Computed values

| Formula | Case | Theory | Remark | Result |
|---|---|---|---|---|
| AlAs (F-43m) with Mg on 1.56% of the Al sites (3.4×10²⁰ cm⁻³) | periodic array of neutral dopants, at the undoped r2SCAN lattice, no spin-orbit coupling | TASK on r2SCAN geometries | not checked against measurements | energy difference between the valence band edge and the Fermi level (Ev − EF) 0.082 eV; depth of the Fermi level below the CBM 2.501 eV |
| Ca-substituted GaAs (F-43m, Ga-site dopant fraction 6.25%, dopant concentration 1.4×10²¹ cm⁻³) | neutral dopants arranged periodically, fixed undoped r2SCAN cell, without spin-orbit interaction | r2SCAN | not checked against measurements | distance of EF below the VB edge (undoped host, equal number of holes, jellium countercharge) 0.346 eV |
| BP (F-43m) at a substitutional Ge doping level of 6.7×10²⁰ cm⁻³ (P-site dopant fraction x = 1.56%) | neutral dopants arranged periodically, fixed undoped r2SCAN cell, without spin-orbit interaction | HSE06 on r2SCAN geometries | not checked against measurements | Fermi level penetration into the valence band (rigid bands of the pure host, same hole density) 0.228 eV; DOS at the Fermi level in the rigid-band approximation (undoped host, same hole density) 4.5e+21 per eV per cm³ |
| ZnSe (F-43m) at a substitutional Li doping level of 6.9×10²⁰ cm⁻³ (Zn-site dopant fraction x = 3.12%) | neutral dopants arranged periodically, fixed undoped r2SCAN cell, without spin-orbit interaction | TASK on r2SCAN geometries | not checked against measurements | Fermi level penetration into the valence band (rigid bands of the pure host, same hole density) 0.145 eV; DOS at the Fermi level in the rigid-band approximation (undoped host, same hole density) 7.2e+21 per eV per cm³ |
| Si-substituted BP (F-43m, P-site dopant fraction 6.25%, dopant concentration 2.7×10²¹ cm⁻³) | neutral dopants arranged periodically, fixed undoped r2SCAN cell, without spin-orbit interaction | LAK on r2SCAN geometries | not checked against measurements; the Fermi level is uncertain | energy difference between the valence band edge and the Fermi level (Ev − EF) 0.492 eV; depth of the Fermi level below the CBM 2.118 eV |
| SiGe (F-43m) at a substitutional Tl doping level of 3.7×10²⁰ cm⁻³ (Si-site dopant fraction x = 1.56%) | chemically ordered alloy, periodic neutral impurities, r2SCAN lattice of the undoped host, spin-orbit coupling neglected | LAK on r2SCAN geometries | not checked against measurements | distance of EF below the VB edge (undoped host, equal number of holes, jellium countercharge) 0.187 eV |
| GaAs (F-43m) at a substitutional Mn doping level of 6.9×10²⁰ cm⁻³ (Ga-site dopant fraction x = 3.12%) | periodically repeated neutral impurity with -43m point symmetry, at the pure host's r2SCAN lattice constants, SOC not included | LAK on r2SCAN geometries | not checked against measurements | Fermi level penetration into the valence band (rigid bands of the pure host, same hole density) 0.222 eV; DOS at the Fermi level in the rigid-band approximation (undoped host, same hole density) 4.9e+21 per eV per cm³ |
| InAlP2 (space group P-4m2) in which Zn replaces 3.12% of the Al atoms (3.4×10²⁰ cm⁻³) | chemically ordered alloy, periodic neutral impurities, r2SCAN lattice of the undoped host, spin-orbit coupling neglected | LAK on r2SCAN geometries | not checked against measurements | Fermi level penetration into the valence band (rigid bands of the pure host, same hole density) 0.142 eV; DOS at the Fermi level in the rigid-band approximation (undoped host, same hole density) 4.5e+21 per eV per cm³ |
| Cd-substituted GaP (F-43m, Ga-site dopant fraction 6.25%, dopant concentration 1.5×10²¹ cm⁻³) | neutral dopants arranged periodically, fixed undoped r2SCAN cell, without spin-orbit interaction | TASK on r2SCAN geometries | not checked against measurements | Fermi level penetration into the valence band (rigid bands of the pure host, same hole density) 0.356 eV; DOS at the Fermi level in the rigid-band approximation (undoped host, same hole density) 6.9e+21 per eV per cm³ |
| Ca-substituted InAs (F-43m, In-site dopant fraction 6.25%, dopant concentration 1.1×10²¹ cm⁻³) | neutral dopant repeated periodically, cell clamped at the dopant-free r2SCAN+rVV10 lattice, SO coupling ignored | LAK on r2SCAN geometries | not checked against measurements | energy difference between the valence band edge and the Fermi level (Ev − EF) 0.215 eV; depth of the Fermi level below the CBM 1.018 eV |
| Si3Ge (space group P-4m2) in which Ga replaces 0.694% of the Si atoms (2.5×10²⁰ cm⁻³) | ordered-alloy crystal, periodically repeated neutral dopant, C2v site next to 2 Si and 2 Ge, fixed undoped r2SCAN cell, no spin–orbit coupling | LAK on r2SCAN geometries | not checked against measurements; another form is close in energy, and other methods may prefer it | energy difference between the valence band edge and the Fermi level (Ev − EF) 0.151 eV; depth of the Fermi level below the CBM 1.030 eV |
| AlSb (F-43m) at a substitutional Cd doping level of 5.4×10²⁰ cm⁻³ (Al-site dopant fraction x = 3.12%) | neutral dopant repeated periodically, cell clamped at the dopant-free r2SCAN+rVV10 lattice, SO coupling ignored | HSE06 on r2SCAN geometries | not checked against measurements | distance of EF below the VB edge (undoped host, equal number of holes, jellium countercharge) 0.180 eV |
| InAlP2 (P-4m2) with Cd on 12.5% of the Al sites (1.4×10²¹ cm⁻³) | ordered alloy, periodic array of neutral dopants, at the undoped r2SCAN lattice, no spin-orbit coupling | HSE06 on r2SCAN geometries | not checked against measurements | distance of EF below the VB edge (undoped host, equal number of holes, jellium countercharge) 0.317 eV |
| heavily zinc-doped germanium (Fd-3m, 3.12% of sites substituted, 1.4×10²¹ cm⁻³) | non-SOC calculation, ordered array of neutral impurities, host at its undoped r2SCAN lattice constants, conduction band edge defined at L | HSE06 on r2SCAN geometries | not checked against measurements | Fermi level penetration into the valence band (rigid bands of the pure host, same hole density) 0.726 eV; DOS at the Fermi level in the rigid-band approximation (undoped host, same hole density) 6.8e+21 per eV per cm³ |
| SiGe (F-43m) at a substitutional Cd doping level of 7.3×10²⁰ cm⁻³ (Ge-site dopant fraction x = 3.12%) | chemically ordered alloy, periodic neutral impurities, r2SCAN lattice of the undoped host, spin-orbit coupling neglected | TASK on r2SCAN geometries | not checked against measurements | Fermi level penetration into the valence band (rigid bands of the pure host, same hole density) 0.501 eV; DOS at the Fermi level in the rigid-band approximation (undoped host, same hole density) 5e+21 per eV per cm³ |
| HfS2:N (space group P-3m1) with N substituting 2.08% of S, [N_S] = 6.2×10²⁰ cm⁻³ | layered bulk, neutral dopants in a periodic supercell, undoped r2SCAN+rVV10 lattice parameters, without SOC | r2SCAN on r2SCAN+rVV10 geometries | not checked against measurements | energy difference between the valence band edge and the Fermi level (Ev − EF) 0.117 eV; depth of the Fermi level below the CBM 1.596 eV |